At the an optimally tuned hybrid (PBE-based) level, Cu2 Mg1 Si1 Te4 in I4̄2m shows a tuned short-range Fock exchange fraction α of 34.2 % and a WF spread Ω for the orbital used to tune the hybrid of 3.02 Å². At the G0W0 from r2SCAN level, B3 MgS shows a theoretical spin-orbit-corrected G0W0 minimum direct gap of 5.59 eV and a theoretical E<sub>g</sub>,dir − E<sub>g</sub> (G0W0+SOC) of 0.00 eV. At the r2SCAN+rVV10 level, Ce<sub>3</sub>Pt<sub>3</sub>Sb<sub>4</sub> in I-43d shows a theoretical density of 10.58 g/cm³, an energy above the lowest-energy combination of other phases of -25 meV per atom and a crystal binding energy relative to isolated atoms of 5.42 eV atom⁻¹. At the r²SCAN level, Mn<sub>5</sub>B<sub>3</sub> in I4/mcm shows a volume per atom of 9.1 A^3/atom. According to r²SCAN, Ba<sub>8</sub>O<sub>7</sub> in Fm-3m has a spin polarization of the current (negative for minority spin) of -1 %, an ω<sub>p</sub>,min over all directions of 2.46 eV, a ħω_p (largest principal component) of 2.46 eV, a ρ<sub>0λ</sub> of 40.7 10⁻¹⁶ Ω m², a best-axis ρλ product of 40.7 10⁻¹⁶ Ω m² and a resistivity–mean free path product along the least favorable axis of 40.7 10⁻¹⁶ Ω m². At the perturbation theory (r2SCAN) level, Sn7GeO16 in Immm shows an electronic relative permittivity ε<sub>el</sub> provided to AMSET of 4.1. At the HSE level, Mn<sub>2</sub>InCr<sub>3</sub>Se<sub>8</sub> in R-3m shows an E<sub>f</sub> of -0.89 eV atom⁻¹. According to r2SCAN+rVV10, Sc<sub>2</sub>TiCo<sub>5</sub>B<sub>2</sub> in P4/mbm has an intermediate principal plasma energy normalized to the largest of 0.29, a fraction of incident solar radiation absorbed by a flat surface of 47 %, a daylight transmittance at a film thickness of 10 nm of 21 %, a localised surface plasmon Q factor (−ε<sub>1</sub>/ε<sub>2</sub>) for 633 nm light of 0.00, a reflectance R at λ = 633 nm of 50 % and a polarization-dependent reflectance difference (633 nm) of 2 points.